Computed values

According to r2SCAN+rVV10, an inhibitor layer of aniline (bound by aniline + OH* → C6H6N* + H2O) on amorphous InGaZnO4 with 6.9 OH/nm² (1.16 nm² surface unit cell) (remark: this method missed its lab check on layers' densities and losses; one patch of a glass that a learned potential made; sensitive to the site; the slab has a lower form) has an areal density at saturation (limit: no sites left, or further molecules bound more than 0.7 eV less strongly than the first) of 4.3 molecules per nm².
According to r²SCAN, an extra Mg atom in amorphous Si3N4 (charge 0, mean over cells) (remark: a learned potential made the glass; the guest binds to a flaw of the glass in some cells) has a Q_Bader(Mg) at the initial minimum of the migration path of 1.72 e, a total magnetic moment in the initial state of migration of 0 μ_B, a shortest interatomic distance to Mg in the initial state of migration of 2.02 angstrom and a glass strain energy at the initial minimum of the migration path of 4.69 eV.
According to transition-state theory on rev-vdW-DF2//r2SCAN+rVV10, tetrakis(dimethylamido)hafnium adsorbed on a full inhibitor layer of 2,2,6,6-tetramethyl-3,5-heptanedione (enol) (bound by Hthd → C11H19O2* + ½ H2; 1.3 per nm²) on Cu(111) (clean surface) (in-plane cell area 1.48 nm², pressure of the gas 10 Pa) (remark: not checked against measurements; the inhibitors move aside, over an unknown barrier; with estimated vibrations) has a log10 of the equilibrium fractional coverage by the intact molecule at 250 °C, ignoring reactions of -8.1.
According to B3LYP-D4/C-PCM with no outer waters, the neutral complex [Hg(C3H3O4)(OH)(H2O)2] in water (distorted seesaw, singlet, ligand bound by 1 carboxyl O, protonated at carboxyl O; ligand, in any protonation state: malonate) has a d(Hg–O_carboxyl) of 2.074 angstrom, a mercury–hydroxide bond length of 2.016 angstrom, a shortest Hg–OH2 bond length of 2.718 angstrom and a longest Hg–OH2 bond length of 2.815 angstrom.
According to HSE, the (Ga(Si) + V(Si)) complex in diamond cubic Si (total magnetic moment 0 μB for q = +1 and 1 μB for q = 0) (remark: such energies were too low in their lab check) has a vertical photoluminescence energy for electron capture at charge +1 of 0.71 eV, a vertical photoionization energy for electron emission from charge state 0 of 1.04 eV, a vertical emission energy for radiative hole capture at charge state 0 of 0.10 eV and a vertical photoionisation energy for hole release from charge state +1 of 0.42 eV.
According to r2SCAN+rVV10, the reaction O-H* + Ru(PhEt)(Et-chd) → O-Ru(PhEt)(Et-chd·H)* (Ru(PhEt)(Et-chd) = (1-ethyl-1,4-cyclohexadiene)(ethylbenzene)ruthenium) at a full inhibitor layer of (dimethylamino)trimethylsilane (bound by SiMe3(NMe2) + H* → SiC3H9* + C2H7N; 0.7 per nm²) on methylated amorphous SiO2 with 2.8 Si-CH3/nm² and 1.4 OH/nm² (model of SiOCH) (1.45 nm² surface unit cell) (remark: a spectator ligand has slipped on or left its metal; one patch of a glass that a learned potential made; the slab may have a lower form) has a transition-state Bader charge of the reacting O atom of -1.48 e, a transition-state Bader charge of the reacting H atom of 0.28 e, a transition-state Bader charge of the reacting Ru atom of 0.75 e and a transition-state Bader charge of the reacting C atom of -0.19 e.
According to r2SCAN+rVV10//rev-vdW-DF2, MoO(OH)Br2(a) → MoOBr2(a) + OH(a) on the molybdenum (321) surface (remark: the same calculation in rev-vdW-DF2 missed its lab check; further bonds break past the saddle) has a reaction barrier measured from the adsorbed reactant of 0.25 eV.
According to rev-vdW-DF2, interstitial Si inside the layer in free-standing monolayer 2H-MoS2 has a q at EF = E_VBM + Eg/2 of 0.00 e.